Computed values

MoPdSe4 (P21/c, #14)
functional: SevenNet-l3i5 (machine-learned potential)
remark: doubtful: the cell and its end members may not have kept one structure
energy of mixing from PdSe2 and MoSe2 in the Pbca structure: -22.47 meV/atom